Calculated properties

compound & symmetry & system & theory & E$_{ads}$^RPA(CO) [eV] \\
\hline
Tb$_2$NiSi(001) surface & Amm2, no. 38 & - & RPA, on RPBE's structures & -2.09 \\
Li$_2$PtGa(111) surface & F$\bar{4}$3m, no. 216 & - & RPA, on RPBE's structures & -0.65 \\
ScRuSn(001) surface & I4/mmm, no. 139 & - & RPA, on RPBE's structures & -0.53 \\
TiTa$_2$Mo(112) surface & Immm, no. 71 & - & RPA, on RPBE's structures & -2.41 \\
chalcopyrite CuAlTe$_2$(110) surface & - & sites: 2 & RPA, on RPBE's structures & -0.45 \\
UCrC$_2$(001) surface & Pnma, no. 62 & - & RPA, on RPBE's structures & -2.10 \\
Ca2Rh4PtB4 & Fmmm & (010) surface & RPA, on RPBE's structures & -1.94 \\
ScHf$_2$N$_3$(0001) surface & P$\bar{3}$m1, no. 164 & - & RPA, on RPBE's structures & -1.49 \\